DFT results

Task: estimate the RPBE//r2SCAN+rVV10 result for the reaction BuCHCH2 → C6H11* + H* (by C-H scission; BuCHCH2 = 1-hexene) on bare (110) face of molybdenum (A = 1.12 nm² per cell) (remark: not checked against measurements).
Answer: adsorbed-product state energy with respect to the isolated reactants -0.91 eV

Task: estimate the RPBE//rev-vdW-DF2 result for the reaction SiF2* → SiF* + F* on Si/Ti-terminated Ti5Si3(0001) (remark: not checked against measurements; the program warned about an electronic state; its magnetic state may differ from rev-vdW-DF2's).
Answer: surface reaction energy ΔE, each adsorbate in its own cell -0.60 eV

Task: estimate the RPBE//rev-vdW-DF2 result for SiHF2(a) → SiHF(a) + F(a) on the Ir(211) facet (remark: not checked against measurements).
Answer: surface reaction energy ΔE, each adsorbate in its own cell 0.41 eV

Q: What does optB88-vdW//r2SCAN+rVV10 give for the reaction RuO4 → RuO3* + O* at a full inhibitor layer of bis(dimethylamino)dimethylsilane (bound by SiMe2(NMe2)2 → SiC6H17N2* + ½ H2; 1.9 per nm²) on bare (0001) face of ruthenium (A = 1.57 nm² per cell) (remark: not checked against measurements; other bonds change too; the inhibitors move aside, over an unknown barrier)?
A: The adsorbed-product state energy with respect to the isolated reactants is -5.11 eV.

Task: estimate the HSE06-D3(BJ)//r2SCAN+rVV10 with a CCSD(T) cluster correction result for the reaction SiH2(g) → SiH2* (addition to dangling bonds; the Si atom bridges the two sites) at the two atoms of one dimer (bare Si and bare Si) on otherwise Cl-terminated Si(001)-(2×1) (A = 2.36 nm² per surface cell) (remark: not checked against measurements; a structure isn't fully relaxed).
Answer: energy of reaction, from isolated reactants to product -3.64 eV

Q: What does optB88-vdW//rev-vdW-DF2 give for the reaction CH3N(CH)CH2CN(CH2)CH3* → CH3N(CH)CH2CN(CH)CH3* + H* on Co(0001) (remark: not checked against measurements)?
A: The surface reaction energy ΔE, each adsorbate in its own cell is -0.21 eV.

Task: estimate the optB88-vdW//rev-vdW-DF2 result for the loss of one H atom from adsorbed CH3CH(CH3)NH to the Al/Ni-terminated NiAl(110) surface, leaving CH3CH(CH3)N* and H* (remark: not checked against measurements).
Answer: surface reaction energy ΔE, each adsorbate in its own cell -0.22 eV

Q: What does r2SCAN+rVV10//rev-vdW-DF2 give for COH_ads → CO_ads + H_ads on silicon-terminated Mo5Si3(110) (remark: not checked against measurements)?
A: The surface reaction energy ΔE, each adsorbate in its own cell is -0.83 eV.

Task: estimate the optB88-vdW//rev-vdW-DF2 result for the decomposition of AlH(CH3)2F* to Al(CH3)2F* + H* over aluminum-terminated RuAl(100) with preadsorbed fluorine (13.0 atoms/nm²) (in-plane cell area 1.07 nm²) (remark: this method puts whole depositions too far uphill; the surface itself rearranges; the layer rearranges into a higher form than its reference, and a lower one may exist; an adsorbed state may be short-lived).
Answer: surface reaction energy ΔE, each adsorbate in its own cell 0.53 eV

Task: estimate the r2SCAN on r2SCAN+rVV10 geometries result for the reaction Si-O + HF → Si-F + H-O of one molecule with one Si-O bond in hydrogen-free a-SiOC containing 9 at.% carbon (Si42C10O64 cell) (a single 1.7 Å bond, picked for its low TS energy, between the attacked Si (bound to 3 O, 1 C) and the leaving O (bound to 2 Si, bond angle 125°)) (remark: the same calculation in r2SCAN+rVV10 missed its lab check on reaction energies; the glass is a bond-switching model).
Answer: ΔEr with respect to the isolated gas molecule and the empty glass host (exothermic if < 0) -1.75 eV

Q: What does rev-vdW-DF2 on r2SCAN+rVV10 geometries give for the reaction Ge-O + HF → Ge-F + H-O of one molecule with one Ge-O bond in GeO2 (amorphous) (at one 1.76 Å bond picked as typical, with the attacked Ge bonded to O at 1.75, O at 1.76, O at 1.77 and O at 1.77 Å, and the leaving O to 2 Ge at an angle of 126° to the bond) (remark: the same calculation in r2SCAN+rVV10 missed its lab check on reaction energies; a learned potential made the glass; the attacked bond doesn't fully break)?
A: The ΔEr with respect to the isolated gas molecule and the empty glass host (exothermic if < 0) is -0.11 eV.

Task: estimate the rev-vdW-DF2 result for the reaction CH3CCH* → CH2CCH* + H* on Ru/Si-terminated CsCl-type RuSi(110) (remark: not checked against measurements).
Answer: surface reaction energy ΔE, each adsorbate in its own cell 0.42 eV

Task: estimate the RPBE//rev-vdW-DF2 result for the reaction MoO2Br2* → MoOBr2* + O* on Si-terminated tetragonal MoSi2(112) (remark: this method puts whole depositions too far uphill).
Answer: surface reaction energy ΔE, each adsorbate in its own cell -0.47 eV

Task: estimate the r2SCAN+rVV10//rev-vdW-DF2 result for the loss of the acac ligand from Al(acac)Cl2* yielding AlCl2* + acac* on the Al/Rh termination of RhAl(110) (acac: acetylacetonate) (remark: this method puts whole depositions too far uphill).
Answer: surface reaction energy ΔE, each adsorbate in its own cell 0.90 eV

Task: estimate the optB88-vdW//rev-vdW-DF2 result for the reaction SiH2CH3* → SiHCH3* + H* on Si-terminated Mo3Si(110) (remark: not checked against measurements).
Answer: surface reaction energy ΔE, each adsorbate in its own cell 0.13 eV

Task: estimate the RPBE//r2SCAN+rVV10 result for the etch step *AlCl + *Cl → AlCl2(g) (the Al is an adatom, and takes Cl from the terrace) on Al(111) with 0.9 Cl/nm² on the terrace (surface area of 1.10 nm² per cell) (remark: not checked against measurements).
Answer: ΔE_rxn (to adsorbed products) -0.26 eV

Task: estimate the r2SCAN+rVV10 result for the reaction Hf(NMe2)4 → Hf(NMe2)3* + NMe2* (Hf(NMe2)4 = tetrakis(dimethylamido)hafnium) at a full inhibitor layer of benzaldehyde (bound by benzaldehyde → C7H5O* + ½ H2; 2.0 per nm²) on bare (110) face of tungsten (A = 1.48 nm² per cell) (remark: not checked against measurements; the inhibitors move aside, over an unknown barrier).
Answer: adsorbed-product state energy with respect to the isolated reactants -1.83 eV

Task: estimate the r2SCAN+rVV10//rev-vdW-DF2 result for formation of cyclo[C(CH2CH3)CH2CH2CHCH]* and H* from cyclo[C(CH2CH3)CH2CH2CH2CH]* on the Rh(111) facet (remark: not checked against measurements; the slab's lower magnetic state isn't used).
Answer: surface reaction energy ΔE, each adsorbate in its own cell -0.49 eV

Task: estimate the RPBE//rev-vdW-DF2 result for CH2NH_ads → CH2N_ads + H_ads on silicon-terminated CoSi2(111) (remark: not checked against measurements).
Answer: surface reaction energy ΔE, each adsorbate in its own cell 0.07 eV

Task: estimate the rev-vdW-DF2 result for the dissociation of adsorbed SiBr3Cl into adsorbed SiBr2Cl and adsorbed Br on the Si-terminated (021) surface of C49-TiSi2 (indexed with a < c < b) (remark: not checked against measurements).
Answer: surface reaction energy ΔE, each adsorbate in its own cell -1.37 eV

Task: estimate the optB88-vdW//rev-vdW-DF2 result for NH* → H* + N* on Al-terminated γ-TiAl(110) (remark: not checked against measurements).
Answer: surface reaction energy ΔE, each adsorbate in its own cell -0.78 eV

Task: estimate the RPBE//r2SCAN+rVV10 result for the reaction Hf(NMe2)4 → Hf(NMe2)3* + NMe2* (dissociative adsorption) on AlN(10-10) clean surface (A = 0.93 nm² per surface cell) (remark: not checked against measurements).
Answer: energy of reaction, from isolated reactants to product -1.80 eV and reaction energy ΔE, separated reactants → product, at the most favorable site found -2.14 eV

Task: estimate the r2SCAN+rVV10//rev-vdW-DF2 result for the reaction Al(Me-amd)(C2H5)* → Al(C2H5)* + Me-amd* on Al/Ir-terminated IrAl(110) (Me-amd: N,N'-dimethylacetamidinate) (remark: this method puts whole depositions too far uphill).
Answer: surface reaction energy ΔE, each adsorbate in its own cell -0.04 eV

Task: estimate the rev-vdW-DF2//r2SCAN+rVV10 result for the reaction O-H* + Hf(OiPr)4 → O-Hf(OiPr)3* + iPrOH (Hf(OiPr)4 = tetraisopropoxohafnium) at a full inhibitor layer of acetic acid (bound by AcOH + OH* → C2H3O2* + H2O; 3.4 per nm²), less one molecule per cell, on non-crystalline SiO2 with 4.1 surface OH groups per square nanometer (A = 1.45 nm² per cell) (remark: not checked against measurements; one patch of a glass that a learned potential made; the separated products may be too high; the slab has a lower form).
Answer: reaction energy to the fully separated products, referenced to the separated reactants -0.77 eV

Task: estimate the r2SCAN+rVV10 result for the reaction [C5H7O2]* + HfCp2Me2 → Me* + [C5H7O2]Hf(C5H5)2Me* (HfCp2Me2 = bis(cyclopentadienyl)dimethylhafnium) at a full inhibitor layer of acetylacetone (enol) (bound by Hacac + OH* → C5H7O2* + H2O; 3.3 per nm²) on non-crystalline HfO2 with 6.7 surface OH groups per square nanometer (A = 1.19 nm² per cell) (remark: not checked against measurements; a product has no bond to the surface, and might desorb; one patch of a glass that a learned potential made).
Answer: adsorbed-product state energy with respect to the isolated reactants -0.09 eV

Q: What does r2SCAN+rVV10//rev-vdW-DF2 give for H scission step SiH2OC(CH3)(CHC(CH3)(O))* → SiHOC(CH3)(CHC(CH3)(O))* + H* on the Si termination of NiSi2(111) (remark: not checked against measurements)?
A: The surface reaction energy ΔE, each adsorbate in its own cell is -0.24 eV.

Task: estimate the ωB97M-V//r2SCAN+rVV10 result for the reaction C2H3O2* + H* → AcOH at a full inhibitor layer of acetic acid (bound by AcOH + OH* → C2H3O2* + H2O; 5.4 per nm²) on non-crystalline Al2O3 with 7.2 surface OH groups per square nanometer (A = 1.11 nm² per cell) (remark: r2SCAN+rVV10 missed its lab check on layers' densities and losses; one patch of a glass that a learned potential made; the slab has a lower form).
Answer: ΔEr (products adsorbed on the surface) 1.34 eV

Task: estimate the ωB97M-V//r2SCAN+rVV10 result for the reaction O-H* + HfCl4 → O-HfCl3* + HCl at a full inhibitor layer of butanethiol (bound by BuSH + OH* → C4H9S* + H2O; 3.0 per nm²) on hydroxylated monoclinic ZrO2(-111), with 4.5 bridging OH per nm² (1.33 nm² cell) (remark: not checked against measurements).
Answer: reaction energy to the fully separated products, referenced to the separated reactants -1.24 eV

Q: What does rev-vdW-DF2 give for the reaction CH3CH2CH2N(CH3)CH3* → CH3CHCH2N(CH3)CH3* + H* on Al-terminated θ-CuAl2(001) (remark: not checked against measurements)?
A: The surface reaction energy ΔE, each adsorbate in its own cell is 0.01 eV.

Task: estimate the ωB97M-V//r2SCAN+rVV10 result for the reaction O-H* + Si2Cl6 → O-Si(SiCl3)Cl2* + HCl (first ligand exchange; SiCl3 = trichlorosilyl) on hydroxylated In2O3 (bixbyite) (111), 3.4 bridging OH/nm^2 (A = 1.78 nm² per surface cell) (remark: not checked against measurements; other bonds change too).
Answer: reaction energy with both reactants and products at infinite separation -1.23 eV

Q: What does r2SCAN+rVV10//rev-vdW-DF2 give for the reaction Al(MeCp)I* → Al(MeCp)* + I* on Al/Sc-terminated Al3Sc(111) (remark: this method puts whole depositions too far uphill; an adsorbate has partly split)?
A: The surface reaction energy ΔE, each adsorbate in its own cell is -0.33 eV.

Q: What does r2SCAN+rVV10//rev-vdW-DF2 give for the reaction Ti(N(CH3)2)2CpN* → Ti(N(CH3)2)CpN* + N(CH3)2* on N/Ti-terminated TiN(100) (remark: this method puts whole depositions too far uphill)?
A: The surface reaction energy ΔE, each adsorbate in its own cell is -0.52 eV.